We ran LAK on r²SCAN geometries on a Ga atom (bonded to 4 O; 3.82 Å from the defect) at an O vacancy holding two H (charge +2; as one H on metal and a hydroxyl; the missing O was bonded to 2 Ga and 2 Zn; nearest metals Ga at 1.7 Å, Ga at 2.3 Å, Zn at 2.4 Å, Zn at 2.5 Å and Ga at 3.5 Å) in amorphous gallium-zinc oxide (2:1 Ga:Zn) (remark: such values missed their lab check; a learned potential made the glass) and found that its ⁷¹Ga QCC (C_Q) is -12.3 MHz. When a Ga atom (neighbours O at 1.80, 1.84, 1.90 and 2.11 Å; nearest metal Ga at 2.96 Å; 1.79 Å from the defect) at an O vacancy (charge +2; the missing O was bonded to 3 Ga; nearest metals Ga at 1.8 Å, Ga at 1.9 Å, Ga at 3.3 Å, Ga at 3.5 Å and Ga at 3.6 Å) in amorphous indium-gallium oxide (1:5 In:Ga) is calculated with r²SCAN (remark: such values missed their lab check; a learned potential made the glass; includes a lasting rearrangement of the glass), the ⁷¹Ga QCC (C_Q) is 47.3 MHz and the EFG asymmetry parameter η is 0.70. When a Ga atom (bonded to 4 O; 3.41 Å from the defect) at interstitial H (charge -1; as a hydroxyl; nearest metals Ga at 2.4 Å, Ga at 2.5 Å, Ga at 2.8 Å, Ga at 3.0 Å and Ga at 3.0 Å) in Ga2O3 (amorphous) is calculated with r²SCAN (remark: such values missed their lab check; a learned potential made the glass; metals trap two of the electrons; includes a lasting rearrangement of the glass), the ⁷¹Ga QCC (C_Q) is 9.1 MHz and the EFG asymmetry parameter η is 0.25. We ran r²SCAN with semicore states on a Ga atom (bonded to 5 O at 1.88 to 2.16 Å) in amorphous indium-gallium oxide (1:2 In:Ga) (defect-free quenched configuration #5) (remark: such values missed their lab check; a learned potential made the glass) and found that its ⁷¹Ga QCC (C_Q) is 23.7 MHz. We ran LAK on r²SCAN geometries on a Ga atom (bonded to 4 O; 3.95 Å from the defect) at an O vacancy (charge 0; the missing O was bonded to 1 Ga and 2 Zn; nearest metals Ga at 1.5 Å, Zn at 1.6 Å, Zn at 2.5 Å, Ga at 3.2 Å and Ga at 3.5 Å) in amorphous Ga-Zn oxide (Ga:Zn = 5:1) (remark: such values missed their lab check; a learned potential made the glass; the sign means little, as η is near 1) and found that its ⁷¹Ga QCC (C_Q) is 12.8 MHz. We ran LAK on r²SCAN geometries on a Ga atom (bonded to 5 O at 1.84 to 2.13 Å) in amorphous phase of In-Ga-Zn-O with 2:3:1 cation stoichiometry (defect-free quenched configuration #6) (remark: such values missed their lab check; a learned potential made the glass) and found that its ⁷¹Ga QCC (C_Q) is 10.2 MHz. When a Ga atom (bonded to 5 O at 1.88 to 2.18 Å) in amorphous gallium-zinc oxide (1:1 Ga:Zn) (defect-free quenched configuration #6) is calculated with LAK on r²SCAN geometries (remark: such values missed their lab check; a learned potential made the glass), the ⁷¹Ga QCC (C_Q) is -16.7 MHz. When a Ga atom (bonded to 4 O; 3.87 Å from the defect) at an O vacancy holding two H (charge +2; as one H on metal and a hydroxyl; the missing O was bonded to 2 Ga and 1 Zn; nearest metals Ga at 1.9 Å, Ga at 2.2 Å, Zn at 2.6 Å, Ga at 3.0 Å and Ga at 3.6 Å) in amorphous phase of In-Ga-Zn-O with 1:4:1 cation stoichiometry is calculated with LAK on r²SCAN geometries (remark: such values missed their lab check; a learned potential made the glass), the ⁷¹Ga QCC (C_Q) is -18.7 MHz. We ran r²SCAN with semicore states on a Ga atom (bonded to 4 O at 1.83 to 1.87 Å) in amorphous gallium-zinc oxide (1:2 Ga:Zn) (defect-free quenched configuration #3) (remark: such values missed their lab check; a learned potential made the glass; the sign means little, as η is near 1) and found that its ⁷¹Ga QCC (C_Q) is -10.5 MHz.